Calculated properties

With PET-MAD corrected by r2SCAN+U, by classical dynamics, we obtain for Cu2ZnO4 in I41/amd (remark: an upper limit) a log Cu tracer diffusivity (or upper bound) in the defect-free crystal at 600 K of -7.99 log₁₀ of cm²/s and a log₁₀ of the MD-simulated 600 K Cu ionic conductivity σ (defect-free lattice, DFT-corrected machine-learning potential, may be an upper limit) of -3.09 S/cm.
Calculations on MnFeRhSb$_2$(PO$_4$)$_6$ in R3 with r2SCAN+U yield a bulk modulus B$_0$ of 78 GPa.
With DD-r2SCANH with spin-orbit coupling, we obtain for Ga$_5$Al$_3$GeO$_{14}$ in Cm a DD-r²SCANH E$_g$(min. direct) − E$_g$(fundamental) of 0.09 eV.
With r2SCAN+rVV10, we obtain for Ti$_6$Sn$_4$W$_3$MoO$_{32}$ in P1 an atomic volume of 11.3 Å^3/atom.
With r2SCAN, we obtain for AcZrO2N in Pna21 a hydrogenic donor binding energy of 9.5 meV, an effective Bohr radius of a hydrogenic donor of 16.2 angstrom and an effective static dielectric constant seen by a point charge of 46.2.
With r2SCAN, we obtain for La$_3$RhC$_4$ in C2/m an atomic volume of 17.8 Å^3/atom.
Calculations on the Mg$_{15}$BeO$_{16}$(201) surface in P4$_2$/mmc with r2SCAN (remark: perhaps lowered by a distortion) yield a surface energy γ of 0.01 J m⁻².
Calculations on the Sr$_6$SnO$_8$(111) surface in Fm$\bar{3}$m with r2SCAN yield a surface energy γ of 1.26 J m⁻².
With r2SCAN, we obtain for lanthanum beryllate in C2/c a shear modulus of 82 GPa and a Young modulus of 210 GPa.
With r2SCAN+rVV10, we obtain for SbPO4 in P21/m a crystallographic density D$_x$ of 4.46 g/cm³, an energy relative to competing phases of -73 meV atom⁻¹ and a cohesive energy of 5.02 eV per atom. Experimentally, it has a density of 4.45 g/cm³ (X-ray density).
With r2SCAN+rVV10, we obtain for La$_3$ReO$_6$Cl$_3$ in P6$_3$/m a net magnetic moment μ of 0.00 μB per atom.
With r2SCAN, we obtain for the Lu$_5$CdSc$_5$SiO$_{18}$(1$\bar{2}$0) surface in P1 a surface energy γ of 1.16 J m⁻².